Calculated properties

crystal & case & functional & remark & result \\
\hline
In_Al near the a-Al$_2$O$_3$/a-InGa$_3$Zn$_2$O$_8$ interface & 2.3 Å deep in the a-Al$_2$O$_3$ layer measured from interface 2, bonded to 4 O & HISS & one site in one model; a metastable level in HSE06; involves a charge at which the stack's own anions bond to each other; the same calculation in HSE06 missed its lab check & transition level above valence band of amorphous InGa3Zn2O8 (+2/+1) 1.87 eV \\
V_O with added S near the a-HfO$_2$/a-InGa$_3$Zn$_2$O$_8$ interface & depth in a-HfO$_2$ = 0.2 Å, relative to interface 1 & HSE & one site in one model; the glass itself may hold the carrier; the passivant doesn't stay bonded at the defect; the defect moves or rebonds away from this site; includes a wider rearrangement of the stack; an unsure charge correction; this method missed its lab check & transition level above valence band of amorphous InGa3Zn2O8 (+6/+4) 2.60 eV \\